DFT results

[LC-ωPBE-D3(BJ)/SMD//B3LYP-D4] In-As bond breaking by HF(aq) in InAs modeled as an In(OH)2(H2O)-AsH2 cluster, 1 further explicit water, [etchant] = 1 M, path with the metal binding the incoming group first (remark: this method missed its lab check; includes the metal's uptake of water; the metal may hold too few waters): ΔG of the product complex vs. separated reactants (25 °C) = 17.4 kJ mol⁻¹